[DFT-r2SCAN] tetragonal Fe₄MnZr₅ (P4/mmm): Drude plasma frequency = 2.79 eV, root-mean-square Fermi velocity = 2.85 ×10⁵ m/s, resistivity–mean free path product (ρλ) = 19.6 ×10⁻¹⁶ Ω m², smallest intraband plasma frequency = 2.17 eV, max. plasma freq. = 3.05 eV, electrical resistivity times electron mean free path (ρ·λ) for transport along the best axis = 16.3 ×10⁻¹⁶ Ω m²
[DFT-r2SCAN] trigonal GaRh₃Zn₂ (P3̄m1): Drude plasma frequency = 6.14 eV, root-mean-square Fermi velocity = 7.65 ×10⁵ m/s, resistivity–mean free path product (ρλ) = 10.4 ×10⁻¹⁶ Ω m², smallest intraband plasma frequency = 5.73 eV, max. plasma freq. = 6.33 eV, electrical resistivity times electron mean free path (ρ·λ) for transport along the best axis = 9.83 ×10⁻¹⁶ Ω m²
[DFT-r2SCAN] Ag2Sb (C2/m): Drude plasma frequency = 5.80 eV, root-mean-square Fermi velocity = 9.08 ×10⁵ m/s, resistivity–mean free path product (ρλ) = 14.5 ×10⁻¹⁶ Ω m², smallest intraband plasma frequency = 4.41 eV, max. plasma freq. = 7.26 eV, electrical resistivity times electron mean free path (ρ·λ) for transport along the best axis = 9.97 ×10⁻¹⁶ Ω m²
[DFT-r2SCAN] CaAgAu2Zn4 (R-3m): Drude plasma frequency = 6.16 eV, root-mean-square Fermi velocity = 9.36 ×10⁵ m/s, resistivity–mean free path product (ρλ) = 12.8 ×10⁻¹⁶ Ω m², smallest intraband plasma frequency = 4.14 eV, max. plasma freq. = 6.95 eV, electrical resistivity times electron mean free path (ρ·λ) for transport along the best axis = 10.5 ×10⁻¹⁶ Ω m²
[DFT-r2SCAN] Ba2Mg12Zn5 (R-3m): Drude plasma frequency = 3.56 eV, root-mean-square Fermi velocity = 4.74 ×10⁵ m/s, resistivity–mean free path product (ρλ) = 20.2 ×10⁻¹⁶ Ω m², smallest intraband plasma frequency = 3.33 eV, max. plasma freq. = 3.99 eV, electrical resistivity times electron mean free path (ρ·λ) for transport along the best axis = 16.7 ×10⁻¹⁶ Ω m²
[DFT-r2SCAN] tetragonal Al₃PtSc₄ (P4/mmm): Drude plasma frequency = 3.28 eV, root-mean-square Fermi velocity = 4.71 ×10⁵ m/s, resistivity–mean free path product (ρλ) = 22.4 ×10⁻¹⁶ Ω m², smallest intraband plasma frequency = 2.36 eV, max. plasma freq. = 3.65 eV, electrical resistivity times electron mean free path (ρ·λ) for transport along the best axis = 18.7 ×10⁻¹⁶ Ω m²
[DFT-r2SCAN] tetragonal Bi₃C₂Sc₆ (I4/mmm): Drude plasma frequency = 1.72 eV, root-mean-square Fermi velocity = 2.53 ×10⁵ m/s, resistivity–mean free path product (ρλ) = 45.5 ×10⁻¹⁶ Ω m², smallest intraband plasma frequency = 0.77 eV, max. plasma freq. = 2.04 eV, electrical resistivity times electron mean free path (ρ·λ) for transport along the best axis = 33.2 ×10⁻¹⁶ Ω m²
[DFT-r2SCAN] Nb3Mo2Fe (Cmmm): Drude plasma frequency = 5.20 eV, root-mean-square Fermi velocity = 5.22 ×10⁵ m/s, resistivity–mean free path product (ρλ) = 10.6 ×10⁻¹⁶ Ω m², smallest intraband plasma frequency = 4.81 eV, max. plasma freq. = 5.65 eV, electrical resistivity times electron mean free path (ρ·λ) for transport along the best axis = 9.62 ×10⁻¹⁶ Ω m²
[DFT-r2SCAN] orthorhombic Cu₃IrSr (Cmcm): Drude plasma frequency = 4.07 eV, root-mean-square Fermi velocity = 5.13 ×10⁵ m/s, resistivity–mean free path product (ρλ) = 16.1 ×10⁻¹⁶ Ω m², smallest intraband plasma frequency = 3.06 eV, max. plasma freq. = 5.50 eV, electrical resistivity times electron mean free path (ρ·λ) for transport along the best axis = 9.24 ×10⁻¹⁶ Ω m²
[DFT-r2SCAN] rhombohedral Ga₃Ru₄Zr (R3̄m): Drude plasma frequency = 4.20 eV, root-mean-square Fermi velocity = 3.70 ×10⁵ m/s, resistivity–mean free path product (ρλ) = 11.6 ×10⁻¹⁶ Ω m², smallest intraband plasma frequency = 3.95 eV, max. plasma freq. = 4.32 eV, electrical resistivity times electron mean free path (ρ·λ) for transport along the best axis = 10.8 ×10⁻¹⁶ Ω m²
[DFT-r2SCAN] monoclinic InLa₄Ni (C2/c): Drude plasma frequency = 2.14 eV, root-mean-square Fermi velocity = 2.63 ×10⁵ m/s, resistivity–mean free path product (ρλ) = 30.5 ×10⁻¹⁶ Ω m², smallest intraband plasma frequency = 2.05 eV, max. plasma freq. = 2.25 eV, electrical resistivity times electron mean free path (ρ·λ) for transport along the best axis = 27.6 ×10⁻¹⁶ Ω m²
[DFT-r2SCAN] tetragonal AlAuZr₂ (I4/mmm): Drude plasma frequency = 5.14 eV, root-mean-square Fermi velocity = 4.62 ×10⁵ m/s, resistivity–mean free path product (ρλ) = 9.20 ×10⁻¹⁶ Ω m², smallest intraband plasma frequency = 4.23 eV, max. plasma freq. = 5.54 eV, electrical resistivity times electron mean free path (ρ·λ) for transport along the best axis = 7.75 ×10⁻¹⁶ Ω m²
[DFT-r2SCAN] orthorhombic ordered W₀.₇₅Mo₀.₂₅ (Immm): Drude plasma frequency = 7.34 eV, root-mean-square Fermi velocity = 8.89 ×10⁵ m/s, resistivity–mean free path product (ρλ) = 8.58 ×10⁻¹⁶ Ω m², smallest intraband plasma frequency = 7.27 eV, max. plasma freq. = 7.37 eV, electrical resistivity times electron mean free path (ρ·λ) for transport along the best axis = 8.42 ×10⁻¹⁶ Ω m²
[DFT-r2SCAN] trigonal O₆PdSbSr (P312): Drude plasma frequency = 0.83 eV, root-mean-square Fermi velocity = 0.77 ×10⁵ m/s, resistivity–mean free path product (ρλ) = 59.0 ×10⁻¹⁶ Ω m², smallest intraband plasma frequency = 0.80 eV, max. plasma freq. = 0.88 eV, electrical resistivity times electron mean free path (ρ·λ) for transport along the best axis = 54.5 ×10⁻¹⁶ Ω m²
[DFT-r2SCAN] tetragonal ordered Hf₀.₅Zr₀.₅Pd (P4/mmm): Drude plasma frequency = 6.45 eV, root-mean-square Fermi velocity = 5.57 ×10⁵ m/s, resistivity–mean free path product (ρλ) = 6.77 ×10⁻¹⁶ Ω m², smallest intraband plasma frequency = 6.42 eV, max. plasma freq. = 6.51 eV, electrical resistivity times electron mean free path (ρ·λ) for transport along the best axis = 6.67 ×10⁻¹⁶ Ω m²
[DFT-r2SCAN] orthorhombic AgO₂Pd (Pmmm): Drude plasma frequency = 3.17 eV, root-mean-square Fermi velocity = 3.76 ×10⁵ m/s, resistivity–mean free path product (ρλ) = 18.7 ×10⁻¹⁶ Ω m², smallest intraband plasma frequency = 1.78 eV, max. plasma freq. = 4.20 eV, electrical resistivity times electron mean free path (ρ·λ) for transport along the best axis = 10.5 ×10⁻¹⁶ Ω m²
[DFT-r2SCAN] tetragonal GdMn₄PaSi₄ (P4/mmm): Drude plasma frequency = 2.18 eV, root-mean-square Fermi velocity = 2.38 ×10⁵ m/s, resistivity–mean free path product (ρλ) = 26.0 ×10⁻¹⁶ Ω m², smallest intraband plasma frequency = 2.04 eV, max. plasma freq. = 2.25 eV, electrical resistivity times electron mean free path (ρ·λ) for transport along the best axis = 23.8 ×10⁻¹⁶ Ω m²
[DFT-r2SCAN] Ra2NiCoS4 (P4mm): Drude plasma frequency = 0.74 eV, root-mean-square Fermi velocity = 1.71 ×10⁵ m/s, resistivity–mean free path product (ρλ) = 186 ×10⁻¹⁶ Ω m², smallest intraband plasma frequency = 0.46 eV, max. plasma freq. = 0.84 eV, electrical resistivity times electron mean free path (ρ·λ) for transport along the best axis = 162 ×10⁻¹⁶ Ω m²
[DFT-r2SCAN] monoclinic Ba₂Si₄Zn₃ (C2/m): Drude plasma frequency = 2.10 eV, root-mean-square Fermi velocity = 5.54 ×10⁵ m/s, resistivity–mean free path product (ρλ) = 66.1 ×10⁻¹⁶ Ω m², smallest intraband plasma frequency = 1.57 eV, max. plasma freq. = 2.61 eV, electrical resistivity times electron mean free path (ρ·λ) for transport along the best axis = 45.0 ×10⁻¹⁶ Ω m²
[r2SCAN+rVV10] monoclinic CaPtSr₃ (C2/c): Drude plasma frequency = 2.39 eV, root-mean-square Fermi velocity = 4.09 ×10⁵ m/s, resistivity–mean free path product (ρλ) = 38.1 ×10⁻¹⁶ Ω m², smallest intraband plasma frequency = 2.12 eV, max. plasma freq. = 2.63 eV, electrical resistivity times electron mean free path (ρ·λ) for transport along the best axis = 31.5 ×10⁻¹⁶ Ω m²
[DFT-r2SCAN] monoclinic GaPd₆SiSr₂ (C2/m): Drude plasma frequency = 3.40 eV, root-mean-square Fermi velocity = 5.32 ×10⁵ m/s, resistivity–mean free path product (ρλ) = 24.9 ×10⁻¹⁶ Ω m², smallest intraband plasma frequency = 3.11 eV, max. plasma freq. = 3.85 eV, electrical resistivity times electron mean free path (ρ·λ) for transport along the best axis = 19.9 ×10⁻¹⁶ Ω m²
[DFT-r2SCAN] tetragonal AuCa₂In₈ (P4/mmm): Drude plasma frequency = 5.63 eV, root-mean-square Fermi velocity = 8.55 ×10⁵ m/s, resistivity–mean free path product (ρλ) = 14.2 ×10⁻¹⁶ Ω m², smallest intraband plasma frequency = 4.89 eV, max. plasma freq. = 5.96 eV, electrical resistivity times electron mean free path (ρ·λ) for transport along the best axis = 13.1 ×10⁻¹⁶ Ω m²
[DFT-r2SCAN] Cr8N (P42/mnm): Drude plasma frequency = 1.39 eV, root-mean-square Fermi velocity = 1.42 ×10⁵ m/s, resistivity–mean free path product (ρλ) = 40.6 ×10⁻¹⁶ Ω m², smallest intraband plasma frequency = 1.35 eV, max. plasma freq. = 1.41 eV, electrical resistivity times electron mean free path (ρ·λ) for transport along the best axis = 39.5 ×10⁻¹⁶ Ω m²
[DFT-r2SCAN] monoclinic Ba₈Ga₂In (C2/m): Drude plasma frequency = 1.18 eV, root-mean-square Fermi velocity = 2.19 ×10⁵ m/s, resistivity–mean free path product (ρλ) = 85.6 ×10⁻¹⁶ Ω m², smallest intraband plasma frequency = 0.96 eV, max. plasma freq. = 1.29 eV, electrical resistivity times electron mean free path (ρ·λ) for transport along the best axis = 70.9 ×10⁻¹⁶ Ω m²